Calculated properties

Br$_4$I$_2$K$_2$Te (I4/m), ε$_{biax}$ = -1.5% in the (001) plane by HSE06 -> computed direct band gap 2.725 eV
ferroelectric LN, ε$_{biax}$ = +1% in the (0001) plane by LC-ωPBE -> computed direct band gap 10.55 eV [measured: unstrained LiNbO3 (R3c): smallest direct gap = 3.8 eV (single crystal, optical absorption)]
Al$_4$As$_3$Ga$_2$P$_3$ (P-4m2) by PBEsol -> conduction-band effective mass 0.30 m0
BiKNa$_2$O$_4$ (I-42m) by r2SCAN -> conduction-band effective mass 0.57 m0